First-principles data

Formula, Case, Theory, Remark, Cell parameter a [angstrom], Lattice constant c [angstrom]
w-Al0.75Sc0.25N with Be at 6.25% of the metal sites and charge-balancing vacancies at 2.08% of the N sites, "zero pressure, one Al33Sc12Be3N47 SQS", LDA, not checked against measurements, 3.194, 4.947
"layered hexagonal AlN co-doped with 8.33 cat% Mg and 8.33 cat% Ti, held flat", "Al40Mg4Ti4N48 SQS supercell, one configuration, coherent with wurtzite (0001) at 0% biaxial strain", r2SCAN+rVV10, not checked against measurements, 3.147, 4.403